Computed values

Q: What does EAM (force field) give for Cu$_{3}$Al [P6$_{3}$/mmc] (-2.25% biaxial strain in the (10-10) plane)?
A: The strain energy per atom is 11.53 meV/atom and the average of the two in-plane principal stresses (tension taken as positive) is -7.133 GPa.

Q: What does MACE-MPA-0 (machine-learned potential) give for Mn2AlGaN [P4/mmm]?
A: The average volume per atom is 11 A^3/atom.

Q: What does HSE06 hybrid DFT give for MnGa$_{2}$SbO$_{8}$ [Cmmm] (at 10 GPa)?
A: The average volume per atom is 10 A^3/atom.

Task: estimate the DFT (PBEsol) result for CsNaGeF$_{6}$ [P312].
Answer: single-crystal elastic constant C33 30.90 GPa, single-crystal elastic constant C44 11.55 GPa, Poisson's ratio from the Hill-averaged bulk and shear moduli 0.331, speed of sound (longitudinal, polycrystalline) 3.241 km s⁻¹, shear sound speed (polycrystalline) 1.629 km s⁻¹ and elastic Debye temperature θ$_{D}$ 204.3 K